DFT results

structural model 2 of SiO₂ on (001)-oriented Si, O vacancy (charge 0; 5.2 Å into the amorphous SiO2 from the interface; nearest its centre are Si at 1.2 Å, Si at 1.4 Å and O at 2.2 Å) in a stack | PBEsol on HSE06 geometries (remark: atoms' shifts narrowly missed their lab check; one small model of the interface) | change in initial-state Si 2p binding energy caused by the defect at one atom 3.8 Å from its centre 0.03 eV | change in initial-state O 1s binding energy caused by the defect at one atom 3.9 Å from its centre -0.03 eV | change in initial-state Si 2p binding energy caused by the defect at one atom 3.9 Å from its centre 0.00 eV
HfO₂/SiO₂ gate stack on Si(001), interstitial H (charge +1; 0.7 Å into the Si from the Si/SiO2 interface at the channel's upper face; nearest its centre are H at 0.0 Å, Si at 1.6 Å and Si at 1.7 Å) in a stack | PBEsol on HSE06 geometries (remark: atoms' shifts narrowly missed their lab check; one small model of the interface) | defect-induced initial-state Si 2p binding-energy shift for one atom 3.2 Å from the defect center (higher-valued of 2 site types at that distance) 0.53 eV | change in initial-state Si 2p binding energy caused by the defect at one atom 3.5 Å from its centre 0.35 eV | change in initial-state Si 2p binding energy caused by the defect at one atom 3.8 Å from its centre 0.30 eV | change in initial-state O 1s binding energy caused by the defect at one atom 3.9 Å from its centre 0.28 eV | change in initial-state Si 2p binding energy caused by the defect at one atom 3.9 Å from its centre 0.39 eV | change in initial-state Si 2p binding energy caused by the defect at one atom 4.1 Å from its centre 0.29 eV
SiO₂/Si₀.₇₅Ge₀.₂₅(110) system with the in-plane lattice parameter fixed to that of Si, Si dangling bond (backed by two Si and one Ge) (charge -1; 0.6 Å into the Si0.75Ge0.25 from the interface; nearest its centre are Si at 0.0 Å, Si at 2.3 Å and Si at 2.3 Å) in a stack | PBEsol on HSE06 geometries (remark: atoms' shifts narrowly missed their lab check; one small model of the interface) | change in initial-state Si 2p binding energy caused by the defect at one atom 3.5 Å from its centre -0.43 eV | change in initial-state O 1s binding energy caused by the defect at one atom 3.5 Å from its centre -0.34 eV | mean defect-induced chemical shift of the oxygen 1s binding energy (initial state, 2 atoms at 3.6 Å from the defect centre) -0.40 eV | change in initial-state Si 2p binding energy caused by the defect at one atom 3.7 Å from its centre -0.33 eV | mean defect-induced chemical shift of the silicon 2p binding energy (initial state, 2 atoms at 3.8 Å from the defect centre) -0.32 eV | change in initial-state Si 2p binding energy caused by the defect at one atom 3.9 Å from its centre -0.35 eV
SiO₂ on the {0001} faces of 4H-SiC (structural model 3), Si dangling bond (backed by three C) with added F (charge 0; 0.1 Å into the amorphous SiO2 from the interface at the Si face (0001) of 4H-SiC; nearest its centre are F at 0.8 Å, Si at 0.8 Å and C at 2.2 Å) in a stack | PBEsol on HSE06 geometries (remark: atoms' shifts narrowly missed their lab check; one small model of the interface) | change in initial-state Si 2p binding energy caused by the defect at one atom 3.3 Å from its centre 0.02 eV | change in initial-state O 1s binding energy caused by the defect at one atom 3.3 Å from its centre -0.04 eV | change in initial-state Si 2p binding energy caused by the defect at one atom 3.4 Å from its centre 0.03 eV | defect-induced Si 2p BE shift without final-state effects (one atom 3.7 Å from the defect center, lower signed value of the 2 site types there) -0.05 eV | change in Si 2p binding energy on introducing the defect (initial-state model, 2-atom average for the higher-valued of 2 kinds of site 3.7 Å from the defect centre) 0.05 eV | change in initial-state Si 2p binding energy caused by the defect at one atom 3.8 Å from its centre 0.05 eV